{"formula": "Ga8SeS7", "sg": "Cm", "xc": "r²SCAN+D3(BJ)", "average distance d_avg from Se to the 3 nearest atoms [Å]": 2.423, "average distance d_avg from S to the 3 nearest atoms [Å]": 2.331}
{"formula": "RbPt2Se2S", "sg": "C2/m", "xc": "HSE06", "average distance d_avg from Se to the 3 nearest atoms [Å]": 2.468, "average distance d_avg from S to the 3 nearest atoms [Å]": 2.352}
{"formula": "K2MgZrSe4", "sg": "No. 10", "xc": "r2SCAN", "average distance d_avg from Se to the 3 nearest atoms [Å]": 2.747}
{"formula": "ordered TaSe0.75S1.25", "sg": "No. 8", "xc": "r²SCAN+D3(BJ)", "average distance d_avg from Se to the 3 nearest atoms [Å]": 2.590, "average distance d_avg from S to the 3 nearest atoms [Å]": 2.464}
{"formula": "K2Cd2SSe2", "sg": "C2/m", "xc": "r2SCAN", "average distance d_avg from Se to the 3 nearest atoms [Å]": 2.718}
{"formula": "ZnIn2SeS3", "sg": "No. 8", "xc": "PBEsol", "average distance d_avg from Se to the 3 nearest atoms [Å]": 2.546, "average distance d_avg from S to the 3 nearest atoms [Å]": 2.432}
{"formula": "TaSn2S3TeSe2", "sg": "No. 8", "xc": "r²SCAN+D3(BJ)", "average distance d_avg from Se to the 3 nearest atoms [Å]": 2.669, "average distance d_avg from Te to the 3 nearest atoms [Å]": 2.918}
{"formula": "HfSn2S2Te2Se2", "sg": "No. 8", "xc": "rev-vdW-DF2", "average distance d_avg from Se to the 3 nearest atoms [Å]": 2.748, "average distance d_avg from Te to the 3 nearest atoms [Å]": 2.953}